Simulation summary

According to HSE06+D3, Lu2S3 (lutetium sulfide) (R-3m, #166) has a volume of 25.5 Å³ per atom.
At the r2SCAN+rVV10 level, SeS2 (selenium disulfide) (P-3m1, #164) shows a volume of 21.1 Å³ per atom.
According to HSE12s+SOC, Al3Sb2Se (Immm, #71) has a volume of 21.9 Å³ per atom.
According to EAM (force field), D022 ZrAl3 (I4/mmm) has a volume of 18.5 Å³ per atom.
According to HSE06 hybrid DFT, BaSrRhH5 (Imm2) (-2.4% uniaxial strain along [100]) has a volume of 14.8 Å³ per atom.
At the GGA-PBEsol level, K2SnH5F (I4mm, #107) shows a volume of 15.1 Å³ per atom.
At the CHGNet 0.3.0 (machine-learned potential) level, NiAg2CuO4 (P2/m, #10) shows a volume of 12.3 Å³ per atom.
At the PET-OMat-S (machine-learned potential) level, MgCdHg4S6 (Cm, #8) shows a volume of 26.2 Å³ per atom.
According to r2SCAN meta-GGA, MgCdGe (F-43m) (+0.75% uniaxial strain along [111]) has a volume of 22.1 Å³ per atom.
At the GGA-PBEsol level, Ge2Bi2Te5 (P1, #1) shows a volume of 31.3 Å³ per atom.
At the rVV10 level, C6H22Br4N2Sn (P-1) (at 4 GPa) shows a volume of 9.6 Å³ per atom.
According to PBE0-1/3+SOC, Cd2Hg2STe3 (P3m1, #156) (+0.5% (0001) biaxial strain) has a volume of 32.5 Å³ per atom.
At the SevenNet-0 (machine-learned potential) level, La4IrO7 (C2/m, #12) shows a volume of 15.7 Å³ per atom.
According to GGA-PBEsol, LuF3 (lutetium fluoride) (Pm-3m, #221) (-1.2% uniaxial strain parallel to [001]) has a volume of 19.2 Å³ per atom.
At the DFT-LDA level, TiFe4In (F-43m, #216) (+2.4% (111) biaxial strain) (remark: doubtful) shows a volume of 12.6 Å³ per atom.
According to GGA-PBEsol, In5GaP6 (P3m1, #156) (-1% (0001) biaxial strain) has a volume of 24.2 Å³ per atom.